formula  space group  system  method  total energy per atom referenced to zero strain [meV/atom]  uniaxial stress (+ tensile, − compressive) [GPa]
In3Al2P4Sb  Imm2  -1.6% uniaxial strain along [100]  r2SCAN  2.075  -1.658
AlB3N4  P-4m2  -1.5% uniaxial strain along [110]  r2SCAN  2.510  -7.315